Compound	Space group	System	Functional	Remark	Result
the aqueous cleavage of the Si-O bond of Si(OH)2-O in the ring Si(OH)2O(SiH2O)4 (a cluster model of SiO2) by H3PO4	-	3 further explicit waters, etchant at 1 mol/L, associative path	PBE0-D3(BJ)/SMD//B3LYP-D4	this method missed its lab check; the change with temperature is unreliable	log10(k_Eyring/s⁻¹) per bond at 80 °C with 1 mol/L etchant 1.4; log10(k_Eyring/s⁻¹) per bond at 160 °C with 1 mol/L etchant 1.4
zinc-blende GeSi	F-43m	Pd on Si's site	r2SCAN meta-GGA	-	nearest-neighbor Pd-Ge distance (charge state 0) 2.37 Å; off-center displacement of Pd (charge state 0) 0.23 Å
the reaction Ru(CH3)Cp(CO)* → Ru(CH3)(CO)* + (Cp)* on Ru(0001)	-	-	harmonic transition-state theory on r2SCAN+rVV10//rev-vdW-DF2	the same calculation in rev-vdW-DF2 missed its lab check on barriers; DFT didn't follow the whole path	base-10 logarithm of the forward reaction rate constant in s⁻¹ at 200 °C 5.9; base-10 logarithm of the forward reaction rate constant in s⁻¹ at 300 °C 7.1; base-10 logarithm of the forward reaction rate constant in s⁻¹ at 400 °C 8.0; log10 of the reverse rate constant in s⁻¹ at 300 °C, per site at unit coverages -0.6
Hf0.5Zr0.5O2:Ti (Pca2₁, Ti on 6.25% of cation sites)	-	ε = -3% (biaxial), (001) film, Hf15Zr15Ti2O64 SQS supercell, uniform P reversal along the tetragonal-mediated path	HSE06 on r2SCAN+rVV10 geometries	not checked against measurements	ferroelectric switching energy barrier 68.5 meV per formula unit
amorphous InGaZnO4 of low density (5.24 g/cm³)	-	O atom (bonded to 1 In, 1 Ga and 2 Zn; 2.89 Å from the defect) at interstitial H (charge -1; as a hydroxyl; nearest metals Zn at 2.7 Å, In at 2.7 Å, Ga at 3.0 Å, Ga at 3.1 Å and In at 3.2 Å)	r2SCAN meta-GGA	such values missed their lab check; a learned potential made the glass; metals trap two of the electrons, and in HSE06 such forms are almost never as stable as charge +1; includes a lasting rearrangement of the glass	C_Q(¹⁷O) -3.00 MHz; EFG asymmetry parameter η 0.46
alpha-Al2O3	R-3c	Fe on Al's site, charge -1, spin 2, about C1 symmetry, nucleus: O with 3 Al at 1.82 to 1.94 Å and 1 Fe at 1.95 Å, 1.95 Å from the atom with the most spin	HSE06 hybrid DFT	-	¹⁷O A-tensor eigenvalue of smallest magnitude -7.39 MHz; ¹⁷O HFC principal value Aii (second largest in magnitude) -7.84 MHz; oxygen-17 hyperfine interaction tensor eigenvalue farthest from zero -12.7 MHz; core-polarization contribution to the ¹⁷O isotropic hyperfine coupling constant 1.91 MHz
amorphous SiO2 surface at a coverage of 4.1 OH per nm²	-	C atom (in C7H18NSi, which has no bond to the surface; bonded to 2 H and 2 C; one of 2 alike) of reacted trimethyl(pyrrolidino)silane (turned into C7H18NSi (with H from the slab, with no bond to the surface)), surface coverage 0.69 nm⁻²	PBEsol ΔSCF on r2SCAN+rVV10 geometries	not checked against measurements; one small patch, and a learned potential made the glass; the surface is metastable, as it has a lower form; other products may be lower	core-level C 1s binding-energy shift (relative to C bonded to 2 H and 2 C in gaseous SiMe3(NC4H8)) 0.12 eV
O interstitial in amorphous In-Ga-O (In:Ga = 2:1)	-	site forming a peroxide in charge state 0, one O bonded to Ga (1.90 Å) and In (2.28 Å), the other to Ga (1.89 Å) and In (2.48 Å), Fermi level at the CBM, relative to ½O2	HISS	a learned potential made the glass; not checked against measurements, and a related check on crystals missed; one site in one model	ΔEf (charge 0) 0.57 eV; ΔEf (charge -2) -1.50 eV
the gas-phase dissociative ionization e⁻ + WO2(NEtMe)2 → WO2(NEtMe) + NEtMe⁺ (rearranged) + 2 e⁻	-	-	r2SCAN-D4//ωB97X-D3(BJ)	not checked against measurements	Eth (thermochemical, 0 K) 9.07 eV
gas-phase reaction HfI4 + Si(OCH3)(OSiH3)3 → Hf(CH3O)I3 + SiI(OSiH3)3	-	second reactant: a molecular model of a methoxy group; surface modeled: silica	ωB97M-V//ωB97X-D3(BJ)	not checked against measurements; the saddle lies below the separated products; another of the model's groups binds in the highest saddle, which may lie too low	enthalpic barrier at 298 K from infinitely separated reactants along the singlet reaction path -7.1 kJ/mol
gas-phase reaction OsCp2 + H2O → OsCp(OH) + CpH	-	-	transition-state theory on CCSD(T)//PBE0-D3(BJ)	not checked against measurements; the saddle lies below the separated products; the barrier from the reactants' complex may be much higher	log10 k_eff (s⁻¹) per molecule at 100 Pa co-reactant pressure and 200 °C -21.5; log10 k_eff (s⁻¹) per molecule at 100 Pa co-reactant pressure and 300 °C -17.1; log10 k_eff (s⁻¹) per molecule at 100 Pa co-reactant pressure and 400 °C -14.0
non-crystalline ZrO2 layer over a non-crystalline SiO2 underlayer	-	model's 2 O atoms bonded to two Si and one Zr in the amorphous SiO2 in a stack	PBEsol on HSE06 geometries	atoms' shifts narrowly missed their lab check; one small model of the interface; includes this model's interface dipole	average O 1s binding-energy shift in the initial-state approximation, referenced to the mean of the oxygen atoms inside the amorphous ZrO2 0.95 eV; minimum initial-state ΔBE(O 1s) vs. mean line in the a-ZrO2 interior 0.82 eV; highest initial-state O 1s CLS from the average line in the interior of the amorphous ZrO2 1.07 eV